First-principles data

Al₃S₂SbSe (space group #8); hybrid DFT (HSE06); calculated band gap Eg: 0.00 eV